Compound & Symmetry & Case & Functional & Remark & Result \\
\hline
C$_6$Si$_5$W & #156 & - & MS-B86bl & - & calculated energy gap 0.0 eV \\
Ge2SiC & P-4m2 & at 6 GPa & SOGGA11 & - & electronic density of states near the Fermi level (within about 0.2 eV) 0.096 states/eV per atom \\
BaSn2Te3 & P-3m1 & - & GGA-PBEsol & - & bulk elastic modulus 41 GPa \\
Br$_5$Li$_3$Tl$_2$ & #12 & - & PET-MAD-S 1.6 (machine-learned potential) & - & G$_{VRH}$ 8.77 GPa; Young's modulus (Voigt–Reuss–Hill average) 22.78 GPa; highest zone-center phonon frequency of the computed cell 343.4 cm⁻¹; Poisson's ratio (Voigt–Reuss–Hill average) 0.299; polycrystalline longitudinal elastic wave velocity v$_l$ 2.490 km s⁻¹; S-wave velocity of the polycrystalline material 1.333 km s⁻¹ \\
S$_2$SnSr & #166 & - & r2SCAN meta-GGA & without LO-TO splitting & ω$_{max}$(Γ) 243 cm⁻¹ \\
ordered Ga$_{0.5}$Al$_{0.5}$As$_{0.25}$Sb$_{0.75}$ & #8 & - & PET-OMat-S (machine-learned potential) & without LO-TO splitting & ω$_{max}$(Γ) 320 cm⁻¹ \\
BaH$_6$Pd & #166 & - & revTPSS & - & V/N 12 A^3/atom \\
AlGaInN$_3$ & #156 & at a pressure of 5 GPa & DFT-LDA & - & V/N 12 A^3/atom \\
BAl3PSb3 & R3m & - & DFT-LDA & - & V/N 24 A^3/atom \\
Ba$_4$CdTe$_5$ & #139 & - & GGA-PBEsol & - & hole effective mass (harmonic mean over directions) 0.553 m0; G$_{VRH}$ 16.16 GPa; Young's modulus (Voigt–Reuss–Hill average) 41.62 GPa; c$_{11}$ 53.11 GPa; c$_{12}$ 30.81 GPa \\
NO$_2$SrTa & #99 & - & GGA-PBEsol & doubtful & mean electronic dielectric constant ε$_∞$ 6.084; n$_∞$ (orientational average) 2.466 \\
ordered Ga$_{0.25}$Al$_{0.75}$Sb$_{0.25}$As$_{0.75}$ & #156 & - & DFT-LDA & - & V/N 24 A^3/atom \\
L12 PtNi3 & Pm-3m & +0.5% biaxial strain in the (001) plane & PET-OMat-S (machine-learned potential) & - & min. optical phonon freq. at Γ (imag. as negative) 150.6 cm⁻¹ \\
N$_5$Ta$_4$Ti & #187 & - & OFR2 & - & electronic density of states near the Fermi level (within about 0.2 eV) 0.307 states/eV per atom \\
O$_{10}$Pb$_4$Zr$_3$ & #139 & - & MACE-MPA-0 (machine-learned potential) & - & min. optical phonon freq. at Γ (imag. as negative) -116.7 cm⁻¹ \\
ordered Ag$_2$ZnIn$_{0.5}$Ga$_{0.5}$ & #65 & - & OFR2 & - & electronic density of states near the Fermi level (within about 0.4 eV) 0.284 states/eV per atom \\